{"compound": "trigonal BaIrSiO6", "space_group": "P312", "method": "r²SCAN", "D_calc [g/cm³]": 6.018, "mean nearest-neighbour distance [Å]": 1.908, "unit-cell edge length a [Å]": 4.992, "c-axis length [Å]": 5.799, "mean distance d_avg of the 6 nearest atoms from the Si site [Å]": 1.794}
{"compound": "monoclinic K2PbCd2Te4", "space_group": "C2/m", "system": "+2% uniaxial strain along [100]", "method": "HSE06", "longest Pb–neighbour distance in the first coordination sphere [Å]": 3.852, "average strain perpendicular to the loading direction [%]": -0.328}
{"compound": "rhombohedral PbIn2O4", "space_group": "R-3m", "method": "r²SCAN+rVV10", "N(E) within ~0.2 eV of E_F [states/eV per atom]": 0.115}
{"compound": "LaCuGe", "space_group": "P-6m2", "system": "-0.75% biaxial strain in the (0001) plane", "method": "r²SCAN", "lattice strain perpendicular to the (0001) planes [%]": 0.454}